1. bare amorphous HfO2 surface, bis(ethylbenzene)molybdenum adsorbed, 1.19 nm² supercell: optB88-vdW//r2SCAN+rVV10 (remark: not checked against measurements; crowded by its periodic images; one patch of a glass that a learned potential made) molecular adsorption energy (negative if bound) -1.62 eV
2. bare tungsten(110), tricarbonyl(cycloheptatriene)molybdenum adsorbed on a full inhibitor layer of butanal (bound by butanal → C4H7O* + ½ H2; 4.0 per nm²), less one molecule per cell,, 1.48 nm² supercell, gas pressure 10 Pa: transition-state theory on optB88-vdW//r2SCAN+rVV10 (remark: not checked against measurements; the adsorbed molecule has taken so much charge that it has all but reacted; the inhibitors move aside, over an unknown barrier; with estimated vibrations) log10 of the equilibrium fractional coverage by the intact molecule, ignoring reactions (250 °C) 0.0
3. Si(100)-(2×1), with one H on each dimer atom, reaction Mo(NtBu)2(NMe2)2 → MoC12H30N4(H)* (in which the surface's Si-H bond parts, with what it took from the surface in brackets; Mo(NtBu)2(NMe2)2 = bis(tert-butylimido)bis(dimethylamido)molybdenum), 2.36 nm² cell, gas at 10 Pa: transition-state theory on r2SCAN+rVV10 (remark: this method missed its lab check on sticking probabilities; from a constrained structure, not a true saddle; other bonds change too; the product can fall back, so it assumes a further step that takes 1 s; with estimated vibrations) log10 of the net rate per site in s⁻¹, ignoring competing reactions (150 °C) -10.9, log10 of the net rate per site in s⁻¹, ignoring competing reactions (250 °C) -11.8, log10 of the net rate per site in s⁻¹, ignoring competing reactions (350 °C) -12.3, log10 of the net rate per site in s⁻¹, ignoring competing reactions (450 °C) -12.7
4. bare copper(111), reaction Ru(chd)(CO)3 → Ru(chd)(CO)2* + CO* (Ru(chd)(CO)3 = tricarbonyl(1,3-cyclohexadiene)ruthenium) at a full inhibitor layer of acetylacetone (enol) (bound by Hacac → C5H7O2* + ½ H2; 2.7 per nm²), 1.48 nm² supercell, gas pressure 10 Pa: transition-state theory on r2SCAN+rVV10 (remark: not checked against measurements; an unconfirmed saddle; the inhibitors move aside, over an unknown barrier; with estimated vibrations) log10 of the net rate per site in s⁻¹, ignoring competing reactions (150 °C) -5.0, log10 of the net rate per site in s⁻¹, ignoring competing reactions (250 °C) -4.4, log10 of the net rate per site in s⁻¹, ignoring competing reactions (350 °C) -4.4
5. a-Al2O3 with a surface OH coverage of 7.2 per nm², reaction GaCl3 → GaCl2* + Cl* at a full inhibitor layer of aniline (bound by aniline + OH* → C6H6N* + H2O; 4.5 per nm²), less one molecule per cell,, 1.11 nm² supercell, gas pressure 10 Pa: transition-state theory on rev-vdW-DF2//r2SCAN+rVV10 (remark: not checked against measurements; from a constrained structure, not a true saddle; one patch of a glass that a learned potential made; the product can fall back, so it assumes a further step that takes 1 s; the slab has a lower form; the top may be a constrained point on the way into the layer; with estimated vibrations) log10 of the net rate per site in s⁻¹, ignoring competing reactions (150 °C) 0.1, log10 of the net rate per site in s⁻¹, ignoring competing reactions (250 °C) -2.6, log10 of the net rate per site in s⁻¹, ignoring competing reactions (350 °C) -4.3
6. amorphous WO3 with 4.1 OH per nm² (a model of tungsten's native oxide), reaction O-[C6H11]* + HfCl4 → O-HfCl3* + [C6H11]Cl at a full inhibitor layer of 3-hexyne (bound by hexyne + H* → C6H11*; 2.7 per nm²), 1.46 nm² cell: HSE06-D3(BJ)//r2SCAN+rVV10 (remark: not checked against measurements; one patch of a glass that a learned potential made) reaction energy (from the separated reactants to the adsorbed products) 0.04 eV
7. Ge(100)-(2×1), with one H on each dimer atom, bis(ethylcyclopentadienyl)ruthenium adsorbed, 1.28 nm² cell, gas at 10 Pa: transition-state theory on rev-vdW-DF2//r2SCAN+rVV10 (remark: not checked against measurements) log10 of the equilibrium fractional coverage by the intact molecule, ignoring reactions (250 °C) -8.2
8. amorphous Si2N2O with surface coverages of 1.7 nm⁻² for NH2, 3.4 nm⁻² for OH and 3.4 nm⁻² for NH, reaction O-H* + Ru(PhEt)(Et-chd) → O-Ru(Et-chd)(PhEt·H)* (Ru(PhEt)(Et-chd) = (1-ethyl-1,4-cyclohexadiene)(ethylbenzene)ruthenium), 1.18 nm² supercell: HSE06-D3(BJ)//r2SCAN+rVV10 (remark: r2SCAN+rVV10 missed its lab check on barriers; a higher saddle may lie on the way; a lower path may exist; an unconfirmed saddle; crowded by its periodic images; its edge-sharing tetrahedra may be unusually reactive; one patch of a glass that a learned potential made; the slab has a lower form) activation barrier (from the adsorbed state) 1.78 eV, transition-state energy (relative to the separated reactants) 0.70 eV
9. Si0.5Ge0.5(100)-2×1 surface with one chlorine atom bonded to each end of every dimer, SiH3Cl adsorbed, 1.22 nm² supercell: rev-vdW-DF2//r2SCAN+rVV10 (remark: not checked against measurements; one random arrangement of the alloy) molecular adsorption energy (negative if bound) -0.19 eV
10. bare TiN(100) slab, reaction Mo(cht)(CO)3 → Mo(cht)(CO)2* + CO* (and then CO leaves to the gas; Mo(cht)(CO)3 = tricarbonyl(cycloheptatriene)molybdenum) at a full inhibitor layer of pyridine (bound by pyridine → C5H4N* + ½ H2; 4.5 per nm²), less one molecule per cell,, 1.78 nm² supercell: rev-vdW-DF2//r2SCAN+rVV10 (remark: not checked against measurements; a spectator ligand has slipped on or left its metal; an unconfirmed saddle; its electronic state is in doubt) activation barrier (from the adsorbed state) 1.99 eV
11. (2×2) oxygen-covered Ru(0001) surface (¼ ML in threefold hcp sites), reaction MoCl5 → MoCl4* + Cl* at a full inhibitor layer of aniline (bound by aniline → C6H6N* + ½ H2; 4.0 per nm²), less one molecule per cell,, 1.76 nm² supercell: rev-vdW-DF2//r2SCAN+rVV10 (remark: not checked against measurements) transition-state energy (relative to the separated reactants) -2.14 eV, activation barrier (from the adsorbed state) 0.74 eV, shift of the transition-state energy by the inhibitor (inhibited less uninhibited surface, each at its best site) 1.35 eV, reaction energy (from the separated reactants to the adsorbed products) -2.18 eV
12. hydroxylated monoclinic ZrO2(-111) with 4.5 bridging OH nm⁻², reaction O-[C5H13O2Si]* + MoCl5 → O-MoCl4* + [C5H13O2Si]Cl* at a full inhibitor layer of trimethoxy(propyl)silane (bound by Si(nPr)(OMe)3 + H* → SiC5H13O2* + CH4O; 2.3 per nm²), less one molecule per cell,, 1.33 nm² supercell: rev-vdW-DF2//r2SCAN+rVV10 (remark: not checked against measurements; an unconfirmed saddle; other bonds change too) transition-state energy (relative to the separated reactants) -0.55 eV, activation barrier (from the adsorbed state) 0.73 eV
13. α-cristobalite SiO2(101) with 4.9 Cl per nm², MoOCl4 adsorbed, 1.63 nm² cell, gas at 10 Pa: transition-state theory on optB88-vdW//r2SCAN+rVV10 (remark: not checked against measurements) log10 of the equilibrium fractional coverage by the intact molecule, ignoring reactions (250 °C) -7.9
14. hydroxylated hexagonal La2O3(0001), with 10.0 OH per nm², reaction O-H* + Hf(NMe2)4 → O-Hf(NMe2)3* + HNMe2 (Hf(NMe2)4 = tetrakis(dimethylamido)hafnium) at a full inhibitor layer of aniline (bound by aniline + OH* → C6H6N* + H2O; 3.3 per nm²), less one molecule per cell,, 1.20 nm² cell: ωB97M-V//r2SCAN+rVV10 (remark: not checked against measurements; the slab has a lower form; the surface has many forms, and lower ones may exist) transition-state energy (relative to the separated reactants) 0.05 eV, activation barrier (from the adsorbed state) 1.10 eV, shift of the transition-state energy by the inhibitor (inhibited less uninhibited surface, each at its best site) 1.70 eV, reaction energy (from the separated reactants to the adsorbed products) -1.04 eV, reaction energy (from the separated reactants to the separated products) -1.12 eV
15. bare molybdenum(110), reaction MoF6 → MoF5* + F* at a full inhibitor layer of acetic acid (bound by AcOH → C2H3O* + O* + ½ H2; 3.9 per nm²), 1.54 nm² supercell, gas pressure 10 Pa: transition-state theory on r2SCAN+rVV10 (remark: not checked against measurements; from a constrained structure, not a true saddle; other bonds change too; the adsorbed precursor is ionized, so this holds only at about one per cell; the product can fall back, so it assumes a further step that takes 1 s; with estimated vibrations) log10 of the net rate per site in s⁻¹, ignoring competing reactions (250 °C) 4.2, log10 of the net rate per site in s⁻¹, ignoring competing reactions (400 °C) 3.6, log10 of the net rate per site in s⁻¹, ignoring competing reactions (550 °C) 0.8
16. clean TiSi2(001) with the C54 structure, bis(ethylbenzene)molybdenum adsorbed, 1.57 nm² supercell: r2SCAN+rVV10 (remark: the adsorbed molecule has a nearly broken bond; the slab has a lower form) shortest distance from the molecule's Mo to the surface's Si 2.49 Å, shortest distance from the molecule's H to the surface's Ti 1.92 Å, shortest distance from the molecule's C to the surface's Ti 2.42 Å, elongation of the molecule's most stretched Mo-C bond on adsorption 81 %, net Bader charge of the adsorbed molecule -0.41 e
17. amorphous MoO3 with 4.1 OH per nm² (a model of molybdenum's native oxide), reaction Ru(cymene)(chd) → Ru(cymene)* + chd (Ru(cymene)(chd) = (1,3-cyclohexadiene)(p-cymene)ruthenium), 1.46 nm² cell, gas at 10 Pa: transition-state theory on optB88-vdW//r2SCAN+rVV10 (remark: r2SCAN+rVV10 missed its lab check on sticking probabilities; a lower path may exist; an upper limit; from a constrained structure, not a true saddle; its electronic state is in doubt; one patch of a glass that a learned potential made; with estimated vibrations) Arrhenius activation energy of the reaction from the adsorbed state (250 °C) 1.49 eV, log10 of the rate constant of the reaction from the adsorbed state in s⁻¹ (250 °C) -1.8, log10 of the reaction probability per collision (250 °C) -1.8
18. bare rhodium(111), RuO4 adsorbed, 0.99 nm² supercell: r2SCAN+rVV10 (remark: a bond of the adsorbed molecule is much longer than in the gas; r2SCAN+rVV10's magnetism here may be an artefact) shortest distance from the molecule's Ru to the surface's Rh 2.41 Å, shortest distance from the molecule's O to the surface's Rh 2.02 Å, elongation of the molecule's most stretched Ru-O bond on adsorption 21 %, net Bader charge of the adsorbed molecule -1.58 e
19. a-Si3N4 with 4.3 NH2/nm² and 4.3 NH/nm², reaction N-H* + MoCp2H2 → N-MoH(C5H5)2* + H2 (MoCp2H2 = bis(cyclopentadienyl)dihydridomolybdenum) at a full inhibitor layer of acetic acid (bound by AcOH + NH2* → C2H3O2* + NH3; 4.3 per nm²), less one molecule per cell,, 1.16 nm² supercell, gas pressure 10 Pa: transition-state theory on HSE06-D3(BJ)//r2SCAN+rVV10 (remark: not checked against measurements; a structure isn't fully relaxed; from a constrained structure, not a true saddle; its edge-sharing tetrahedra may be unusually reactive; one patch of a glass that a learned potential made; the slab has a lower form; with estimated vibrations) log10 of the net rate per site in s⁻¹, ignoring competing reactions (150 °C) -32.3, log10 of the net rate per site in s⁻¹, ignoring competing reactions (250 °C) -26.4, log10 of the net rate per site in s⁻¹, ignoring competing reactions (350 °C) -22.4
20. OH-terminated wz-CoO(0001), 5.7 bridge-bonded OH per nm², a model for cobalt's native oxide, tetrakis(dimethylamido)hafnium adsorbed on a full inhibitor layer of (dimethylamino)trimethylsilane (bound by SiMe3(NMe2) + H* → SiC3H9* + C2H7N; 2.8 per nm²), 1.40 nm² supercell: optB88-vdW//r2SCAN+rVV10 (remark: not checked against measurements; this method nearly closes the oxide's gap) molecular adsorption energy (negative if bound) -0.79 eV
21. disordered RuO2/Ru(0001) with 3.8 OH nm⁻², a stand-in for ruthenium's native oxide, reaction O-H* + Mo(NMe2)4 → O-Mo(NMe2)3* + HNMe2 (Mo(NMe2)4 = tetrakis(dimethylamido)molybdenum), 1.57 nm² supercell, gas pressure 10 Pa: transition-state theory on r2SCAN+rVV10 (remark: this method missed its lab check on sticking probabilities; a lower path may exist; includes a change of the surface's moments; includes a rearrangement of the surface; one patch of a glass that a learned potential made) Arrhenius activation energy of the reaction from the adsorbed state (250 °C) 0.06 eV, log10 of the prefactor of the reaction from the adsorbed state in s⁻¹ (250 °C) 13.1, log10 of the rate constant of the reaction from the adsorbed state in s⁻¹ (250 °C) 12.5
22. Si(100)-(2×1), with one OH and one H on each dimer, and every OH on the same side of the row versus methylated amorphous SiO2 (a model of SiOCH), with 2.8 Si-CH3 and 1.4 OH per nm², initial uptake of tricarbonyl(2,3-dimethylbutadiene)ruthenium with no inhibitor, 10 Pa precursor partial pressure: transition-state theory on r2SCAN+rVV10 (no better than guessing on published processes) (remark: this method missed its lab check on sticking probabilities; first steps on ideal surfaces, not a film's selectivity; one patch of a glass that a learned potential made; the slab may have a lower form; this approach missed its lab check on selectivity; uptake on SiOCH may be too low) log10 of the uptake rate on hydroxylated Si over that on SiOCH (150 °C) -1.8